ScLiS2 (space group No. 166), (11-20) surface, 5.5 Å film by PBEsol => E_vac − E_CBM 3.91 eV
zinc-blende hafnium carbide, (1 1 0) surface, 7.1 Å film by LDA => E_vac − E_CBM 2.94 eV
wurtzite gallium phosphide (space group No. 186), (10-10) surface, 6.7 Å film by PBE => E_vac − E_CBM 3.77 eV [experiment: GaP (F-43m): electron affinity 3.7 eV]
WZ aluminum arsenide, (10-10) surface, 10.5 Å film by HSE06@PBE => E_vac − E_CBM 3.49 eV [experiment: AlAs (zincblende, F-43m): electron affinity 3.5 eV (298 K)]
LiNbO3-type lithium tantalate, (11-20) surface, 10.3 Å film by PBE => E_vac − E_CBM 3.45 eV
GaIn2As3 (space group No. 156), (11-20) surface, 4.3 Å film by r2SCAN+D3(BJ) => E_vac − E_CBM 3.62 eV
InTe (indium monotelluride) (space group No. 194), two-dimensional crystal, 1 layer by r2SCAN => E_vac − E_CBM 3.72 eV
Y2Si3N4O3 (space group P-421m), (100) surface, 7.6 Å film by PBE => E_vac − E_CBM 2.95 eV